{"compound": "MgSiS3", "system": "sheet, two layers, parallel, S over a deeper S", "method": "rev-vdW-DF2", "remark": "doubtful", "workfunction [eV]": 5.12}
{"compound": "HfSTe", "system": "nanosheet, bilayer, one layer rotated by 180°, Te directly above S", "method": "PBE+D3(BJ)", "remark": "doubtful", "workfunction [eV]": 4.82}
{"compound": "GeBi₂SeTe₃", "system": "nanosheet, two monolayers in the same orientation, selenium above bismuth", "method": "DFT (PBEsol)", "remark": "doubtful", "workfunction [eV]": 3.93}
{"compound": "NbS₂", "system": "nanosheet, bilayer, parallel stacking, S above a hollow site", "method": "vdW-DF-cx", "workfunction [eV]": 6.20}
{"compound": "TaS₂", "system": "nanosheet, two monolayers in the same orientation, sulfur above tantalum", "method": "rev-vdW-DF2", "workfunction [eV]": 6.13}
{"compound": "GeSb₂Se₄", "system": "nanosheet, two monolayers in the same orientation, selenium above antimony", "method": "DFT (LDA)", "remark": "doubtful", "workfunction [eV]": 4.81}
{"compound": "SnSTe", "system": "sheet", "method": "optB86b-vdW", "remark": "doubtful", "workfunction [eV]": 5.63}
{"compound": "C", "system": "nanosheet", "method": "DFT (PBEsol)", "remark": "doubtful", "workfunction [eV]": 4.33}
{"compound": "CuAl₂S₄", "system": "nanosheet", "method": "r²SCAN+D3(BJ)", "remark": "doubtful", "workfunction [eV]": 6.82}
{"compound": "BSb", "system": "nanosheet, parallel bilayer, Sb-on-Sb stacking", "method": "DFT (LDA)", "remark": "doubtful", "workfunction [eV]": 4.54}
{"compound": "InBiPBr", "system": "nanosheet, bilayer, one layer rotated by 180°, Bi directly above P", "method": "PBE+D3(BJ)", "remark": "doubtful", "workfunction [eV]": 4.97}
{"compound": "CrPCl", "system": "nanosheet, two monolayers stacked with a 180° twist, phosphorus above phosphorus", "method": "DFT (LDA)", "remark": "doubtful", "workfunction [eV]": 6.30}
{"compound": "GaSb", "system": "nanosheet, bilayer, one layer rotated by 180°, Sb directly above Ga", "method": "DFT (r2SCAN)", "workfunction [eV]": 4.44}
{"compound": "HfSeTe", "system": "nanosheet, two monolayers stacked with a 180° twist, tellurium above tellurium", "method": "PBE+D3(BJ)", "workfunction [eV]": 4.80}
{"compound": "VTe2", "system": "sheet, two layers, turned 180°, Te over a hollow", "method": "rev-vdW-DF2", "workfunction [eV]": 5.18}
{"compound": "Ce₂TeI₂", "system": "nanosheet, two monolayers in the same orientation, iodine above cerium", "method": "PBE+D3(BJ)", "workfunction [eV]": 3.79}
{"compound": "Ge₂P₂Te", "system": "nanosheet, two monolayers in the same orientation, phosphorus above germanium", "method": "r²SCAN+D3(BJ)", "workfunction [eV]": 5.11}
{"compound": "TaSSe", "system": "sheet, two layers, parallel, Se over S", "method": "PBE+D3(BJ)", "remark": "doubtful", "workfunction [eV]": 5.71}
{"compound": "ZrSeTe", "system": "sheet, two layers, turned 180°, Se over Se", "method": "LDA+SOC", "remark": "doubtful", "workfunction [eV]": 5.15}
{"compound": "NbNBr", "system": "nanosheet, bilayer, one layer rotated by 180°, Br directly above N", "method": "DFT (LDA)", "remark": "doubtful", "workfunction [eV]": 5.09}
{"compound": "WSTe", "system": "nanosheet, two monolayers in the same orientation, sulfur above tungsten", "method": "DFT (PBE)", "remark": "doubtful", "workfunction [eV]": 3.06}
{"compound": "VTeSe", "system": "nanosheet, two monolayers in the same orientation, selenium above tellurium", "method": "vdW-DF", "remark": "doubtful", "workfunction [eV]": 4.80}
{"compound": "CdSiSeTe₂", "system": "nanosheet, two monolayers stacked with a 180° twist, tellurium above tellurium", "method": "rSCAN", "remark": "doubtful", "workfunction [eV]": 4.69}
{"compound": "SnSeTe", "system": "nanosheet, two monolayers in the same orientation, tellurium above selenium", "method": "DFT (LDA)", "remark": "doubtful", "workfunction [eV]": 5.57}